Task: estimate the RPBE result for the coincidence interface of Al3Sc(111) with N-terminated wurtzite AlN(000-1) (matched at 4:13 surface cells, rotated by 13.9°, AlN strained by 3.2% and 3.2%) (remark: not checked against measurements; an idealized interface; a lower structure may exist).
Answer: work of cleaving inside the Al3Sc, leaving its interfacial layer attached 1.66 J/m^2